formula & space group & method & result \\
\hline
C$_{12}$H$_{15}$CuN$_3$O$_5$ & P$\bar{1}$ & hybrid DFT (HSE06) & largest absolute integrated magnetization in any Cu atomic sphere 0.75 μB \\
NiTeO$_4$ & P2/m & hybrid DFT (HSE06) & largest absolute integrated magnetization in any Ni atomic sphere 1.71 μB \\